{"compound": "GeSn3O4", "system": "two-dimensional crystal", "method": "PBEsol", "ionization potential (IP) [eV]": 5.46}
{"compound": "WMoS4 (tungsten molybdenum sulfide)", "system": "two-dimensional crystal, +0.75% in-plane uniaxial strain perpendicular to the shortest lattice vector", "method": "HSE06", "ionization potential (IP) [eV]": 6.28}
{"compound": "GaSe (gallium selenide)", "system": "two-dimensional crystal", "method": "MS2", "ionization potential (IP) [eV]": 6.05}
{"compound": "Ga3Se2S", "system": "two-dimensional crystal, biaxially strained in plane by +1.5%", "method": "PBE", "ionization potential (IP) [eV]": 5.89}
{"compound": "CuGaBr4 (copper gallium bromide)", "system": "two-dimensional crystal", "method": "optB88-vdW", "ionization potential (IP) [eV]": 5.54}
{"compound": "GaSBr", "system": "two-dimensional crystal", "method": "PBE", "ionization potential (IP) [eV]": 6.21}
{"compound": "HfSSe", "system": "two-dimensional crystal", "method": "HSEsol", "remark": "doubtful", "ionization potential (IP) [eV]": 6.33}
{"compound": "W2MoS6 (tungsten molybdenum sulfide)", "system": "two-dimensional crystal, biaxially strained in plane by +0.5%", "method": "PBEsol", "ionization potential (IP) [eV]": 5.84}